First-principles data

Q: What does ωB97M-V/SMD//B3LYP-D4 give for the fourth transition state in the aqueous cleavage of the Ta-O bond of TaO(OH)2-OTaO(OH)2 (a cluster model of Ta2O5) by HO2⁻ (keeping its O-O bond) (3 further explicit waters, etchant at 1 mol/L, a path on which the metal first binds the new group; at this point: 2 H transfers)?
A: The Wiberg bond index of the Ta–O bond to the leaving group is 0.52, the central Ta atomic charge (IAO) is 1.94 e and the IAO charge on the leaving O is -0.86 e.